DFT results

Calculations on orthorhombic Hf3GaN [Cmcm] with r2SCAN+rVV10, for its lowest face yield an E_surf of 2.12 J m⁻² and an electron work function of 4.06 eV.
With vdW-DF-cx, we obtain for rhombohedral InGeSe [R-3m] a crystal density of 5.41 g/cm^3 and a decomposition energy (negative if stable) of 9 meV atom⁻¹.
Calculations on rhombohedral Mg3WO6 [R-3] (temperature: 300) with HSE06 hybrid DFT yield a highest principal lattice thermal conductivity at room temperature from the Peierls–Boltzmann equation with the HSE06 hybrid functional of 3.16 W/(m K), an average lattice thermal conductivity without isotope scattering at room temperature from the Boltzmann transport equation using HSE06 of 3.05 W/(m K), a Γ_4ph/Γ_total of heat-carrying modes (300 K, BTE, HSE06) of 10.3 %, a phonon mean free path at which the normalized cumulative κ_L reaches 0.5 (BTE with HSE06, T = 300 K) of 20.3 nm, a 300 K lattice thermal conductivity (LTC) along a from the Peierls–Boltzmann equation using HSE06 of 3.16 W/(m K) and a bb component of the lattice thermal conductivity tensor at room temperature (BTE with HSE06 force constants) of 3.16 W/(m K).
With an optimally tuned hybrid, we obtain for trigonal AlSiCN [P3m1] a calculated energy gap of 4.91 eV.